Simulation summary

PBEsol on HSE06 geometries run on monoclinic HfO2 (P21/c), Ba on Hf's site next to W on Hf's site, charge -1, spin 1/2, about C1 symmetry, nucleus: Hf with 7 O at 2.06 to 2.23 Å, 3.85 Å from the atom with the most spin (remark: hardly checked against measurements for such a metal; the isotropic part lacks core polarization) finished: isotropic ¹⁷⁷Hf hyperfine coupling a = 19.7 MHz, axial ¹⁷⁷Hf hyperfine coupling b (A∥ = a + 2b) = 1.23 MHz
HSE06 run on HfZrO4 (Pc), La(Hf)-N(O) pair, polar orthorhombic phase, Hf and Zr in alternate (001) planes, charge +1, spin 1/2, on the O site with 2 Hf and 2 Zr at a mean 2.19 Å, about C1 symmetry, nucleus: Hf with 6 O at 1.97 to 2.27 Å and 1 N at 2.15 Å, 2.15 Å from the atom with the most spin (remark: this charge is never the stable one; the isotropic part lacks core polarization) finished: isotropic ¹⁷⁷Hf hyperfine coupling a = -10.4 MHz, axial ¹⁷⁷Hf hyperfine coupling b (A∥ = a + 2b) = -0.28 MHz
PBEsol on HSE06 geometries run on wurtzite AlN (P63mc), C(N)-Hf(Al) pair, charge -1, spin 1/2, about Cs symmetry, nucleus: Hf with 1 C at 2.05 Å and 3 N at 2.06 to 2.14 Å, part of the defect and with the most spin (remark: hardly checked against measurements for such a metal; the orbital term is left out, and may be large; the isotropic part lacks core polarization) finished: isotropic ¹⁷⁷Hf hyperfine coupling a = 82.7 MHz, axial ¹⁷⁷Hf hyperfine coupling b (A∥ = a + 2b) = 19.0 MHz
PBEsol on HSE06 geometries run on hafnon (HfSiO4), Si(Hf)-Si(Hf) pair, charge +1, spin 1/2, about C1 symmetry, nucleus: Hf with 8 O at 2.11 to 2.28 Å, 4.55 Å from the atom with the most spin (remark: the isotropic part lacks core polarization) finished: isotropic ¹⁷⁷Hf hyperfine coupling a = -1.25 MHz, axial ¹⁷⁷Hf hyperfine coupling b (A∥ = a + 2b) = 0.08 MHz
PBEsol on HSE06 geometries run on bixbyite Y2O3, Hf(Y)-H(i) pair, charge -1, spin 1/2, on the Y site with 6 O at a mean 2.28 Å, about C1 symmetry, nucleus: Hf with 6 O at 2.06 to 2.14 Å, part of the defect, 3.52 Å from the atom with the most spin (remark: hardly checked against measurements for such a metal; the isotropic part lacks core polarization) finished: isotropic ¹⁷⁷Hf hyperfine coupling a = 22.4 MHz, axial ¹⁷⁷Hf hyperfine coupling b (A∥ = a + 2b) = 0.18 MHz
r2SCAN on HSE06 geometries run on hexagonal La2O3, Hf(La)-Hf(La) pair, charge -1, spin 1/2, about C1 symmetry, nucleus: Hf with 6 O at 2.10 to 2.17 Å, part of the defect, 3.79 Å from the atom with the most spin (remark: this charge is never the stable one; the cell is far too small for this state; the isotropic part lacks core polarization) finished: isotropic ¹⁷⁷Hf hyperfine coupling a = 14.4 MHz, axial ¹⁷⁷Hf hyperfine coupling b (A∥ = a + 2b) = 0.28 MHz
HSE06 run on corundum (Al2O3), Hf(Al)-v(Al) pair, charge -3, spin 1/2, about C1 symmetry, nucleus: Hf with 6 O at 1.91 to 2.26 Å, part of the defect and with the most spin (remark: hardly checked against measurements for such a metal; the orbital term is left out, and may be large; the isotropic part lacks core polarization) finished: isotropic ¹⁷⁷Hf hyperfine coupling a = -119 MHz, axial ¹⁷⁷Hf hyperfine coupling b (A∥ = a + 2b) = -20.2 MHz
DD-PBE0 on HSE06 geometries run on β-Si3N4 (P63/m), Hf(Si)-Si(N) pair, charge 0, spin 1/2, on the N site with 3 Si at a mean 1.74 Å, about C1 symmetry, nucleus: Hf with 4 N at 2.02 to 2.83 Å, part of the defect, 2.68 Å from the atom with the most spin (remark: the isotropic part lacks core polarization) finished: isotropic ¹⁷⁷Hf hyperfine coupling a = 2.60 MHz, axial ¹⁷⁷Hf hyperfine coupling b (A∥ = a + 2b) = 12.7 MHz